Simulation summary

PBEsol gives a neutral vacancy on the tin sublattice (next to 4 Ge) in ordered Sn₀.₂₅Ge₀.₇₅ in No. 12 (32-atom cell, Sn-rich) (remark: doubtful: it relaxed to a cell whose proportions differ from the given one's by over 8%) an energy of formation of 2.30 eV.

r²SCAN predicts that a neutral vacancy on the arsenic sublattice (site 2 of 3) in ordered In₀.₁₂₅Ga₀.₈₇₅As₀.₃₇₅Sb₀.₆₂₅ in No. 6 (32-atom cell) has an average outward relaxation of the first-neighbor shell around the defect of -0.211 Å and a maximum host-atom displacement of 0.809 Å.

PBEsol gives tin at the molybdenum position in MoAl₅ in No. 182 (1 in 8) an electronic density of states near the Fermi level (within about 0.4 eV) of 0.319 states/eV per atom.

PBEsol predicts that manganese at the iron position in NaLa₂FeO₆ in No. 148 (1 in 4) has a total spin moment per cell of 11 μ_B and a largest local magnetic moment (spin contribution) of 2.260 μ_B.

rVV10 gives HgGaTeI in No. 156 a C44 of 10.97 GPa and a ν_VRH of 0.285.

PBEsol+U+SOC gives TmHg in No. 221 a net magnetization of 0.30 μ_B/atom.

PBEsol gives O substituting for F (site 1 of 3) in ZnVF5 in C2/c (10% O) a total spin moment per cell of 3 μ_B and a largest local magnetic moment (spin contribution) of 1.208 μ_B.

PBEsol predicts that a (111) slab of Co₃Ni in No. 221 (8.0 Å film) has an electron work function of 5.22 eV.